{"formula": "Zn(BF4)F", "sg": "C2/c, #15", "xc": "r2SCAN+rVV10", "G-modulus [GPa]": 20, "elastic modulus [GPa]": 52}
{"formula": "(321)-oriented Nb3Si surface", "sg": "I-4, #82", "xc": "r2SCAN", "surface energy γ [J/m²]": 2.4}
{"formula": "MgPdTe", "sg": "Pnma, #62", "xc": "r2SCAN", "G-modulus [GPa]": 21, "elastic modulus [GPa]": 57}
{"formula": "HgZn3Se4", "sg": "Pmn21, #31", "case": "gold-on-zinc substitution", "xc": "the study of a defect (r2SCAN+rVV10, along one configuration coordinate)", "defect luminescence FWHM at 300 K [eV]": 0.23, "Huang–Rhys parameter S of the defect center": 8.3}
{"formula": "K2ZnBr4", "sg": "P21/m", "xc": "r2SCAN+U, scaled to measurement", "r2SCAN+U-derived photon energy of Mn(II) emission [eV]": 2.31}
{"formula": "TcZn15Sn16Sb16P16", "sg": "P1, #1", "xc": "r2SCAN+rVV10", "G-modulus [GPa]": 32, "elastic modulus [GPa]": 83}
{"formula": "cryolite-type sodium hexafluoronickelate(III)", "xc": "r2SCAN", "enthalpy of formation [eV atom⁻¹]": -2.6}
{"formula": "Au7PS6", "sg": "P213, #198", "xc": "r2SCAN", "V/N [Å3/atom]": 24}